Simulation summary

Q: What does MS-B86bl give for HfTiNiSi2 in Pmc21?
A: The formation energy is -0.73 eV per atom.

Q: What does LDA give for Fe2NiTe2 in Ibam, #72 (remark: doubtful: it includes the strain energy of another functional's geometry)?
A: The formation energy is 0.12 eV per atom.

Q: What does HSE06 give for Ta4NbMo2 in Cmmm?
A: The formation energy is -0.01 eV per atom.

Q: What does r²SCAN-L give for Pt5Cu4 in I4/mmm (remark: doubtful: it includes the strain energy of another functional's geometry)?
A: The formation energy is -0.10 eV per atom.

Task: estimate the r²SCAN+D3(BJ) result for a sheet of Mg2SeI2 in P-3m1, #164 (layer number N = 1).
Answer: formation energy -1.42 eV per atom

Task: estimate the r2SCAN result for FrLi3S2 in P-3m1.
Answer: formation energy -1.16 eV per atom

Q: What does BEEF-vdW give for LaAuIn in Pnma (remark: doubtful: it includes the strain energy of another functional's geometry)?
A: The formation energy is -0.67 eV per atom.

Task: estimate the PET-OMat-S (machine-learned potential) result for ZrTaTiWC4 in Cm.
Answer: formation energy -0.61 eV per atom

Q: What does SCAN+rVV10 give for SrSbO2Cl in P2_1/m, #11 (remark: doubtful: it includes the strain energy of another functional's geometry)?
A: The formation energy is -2.34 eV per atom.

Task: estimate the PET-OMat-S (machine-learned potential) result for Ir8Ag5Rh in Amm2, #38.
Answer: formation energy 0.23 eV per atom

Q: What does PBEsol give for Y4Rh2Au in R-3m, #166?
A: The formation energy is -0.69 eV per atom.

Q: What does AM05 give for RhPt3Zn4 in P4/mmm, #123 (remark: doubtful: it includes the strain energy of another functional's geometry)?
A: The formation energy is -0.52 eV per atom.

Task: estimate the BEEF-vdW result for Fe5Al8 in I-43m, #217 (remark: doubtful: it includes the strain energy of another functional's geometry).
Answer: formation energy -0.28 eV per atom

Q: What does PBEsol give for Pb4SnSe3TeS in Pm?
A: The formation energy is -0.46 eV per atom.

Q: What does LDA give for Fe3Pt4Cu in P4/mmm (remark: doubtful: it includes the strain energy of another functional's geometry)?
A: The formation energy is -0.15 eV per atom.

Q: What does HSE06 give for ScHfSn in P4/nmm (remark: doubtful: it includes the strain energy of another functional's geometry)?
A: The formation energy is -0.57 eV per atom.

Q: What does r2SCAN give for Sc3RuGa2Al3 in P-62m?
A: The formation energy is -0.74 eV per atom.

Task: estimate the r2SCAN result for Os7Ru2As6 in R3, #146.
Answer: formation energy 0.33 eV per atom

Q: What does PBEsol give for Sr4IrO6 in R-3c?
A: The formation energy is -2.37 eV per atom.

Task: estimate the N12 result for LaIrO4 in P2_1/c, #14 (remark: doubtful: it includes the strain energy of another functional's geometry).
Answer: formation energy -1.84 eV per atom

Q: What does PBEsol give for In3Ga3PAs5 in P1, #1?
A: The formation energy is -0.24 eV per atom.

Task: estimate the LDA result for BaSbAsO6 in P312, #149 (remark: doubtful: it includes the strain energy of another functional's geometry).
Answer: formation energy -2.02 eV per atom

Task: estimate the LDA result for monoclinic AlNbO4 in C2/m, #12 (remark: doubtful: it includes the strain energy of another functional's geometry).
Answer: formation energy -3.25 eV per atom

Task: estimate the PBEsol result for CaLaRh4In2 in P-6m2, #187.
Answer: formation energy -0.44 eV per atom

Q: What does HSE06 give for BeP2 in P4_12_12, #92?
A: The formation energy is -0.39 eV per atom.

Q: What does optB86b-vdW give for Ba2Ca3Ag2 in C2/m, #12 (remark: doubtful: it includes the strain energy of another functional's geometry)?
A: The formation energy is -0.18 eV per atom.

Q: What does LDA give for Y2VRh3 in R-3m, #166 (remark: doubtful: it includes the strain energy of another functional's geometry)?
A: The formation energy is -0.69 eV per atom.

Q: What does PET-OMat-S (machine-learned potential) give for ordered MgNi5As1.5P0.5 in C2, #5?
A: The formation energy is -0.31 eV per atom.

Task: estimate the rVV10 result for a sheet of ordered Hf0.5Zr0.5S2 in C2/c, #15 (layer number N = 1).
Answer: formation energy -1.61 eV per atom

Task: estimate the PBEsol result for Y2Ir6B in Fm-3m.
Answer: formation energy -0.63 eV per atom

Task: estimate the PET-OMat-S (machine-learned potential) result for NaLiMn3Te4 in Cm, #8.
Answer: formation energy -0.38 eV per atom

Task: estimate the r²SCAN+D3(BJ) result for Ba5Pb3O8 in I4mm.
Answer: formation energy -2.23 eV per atom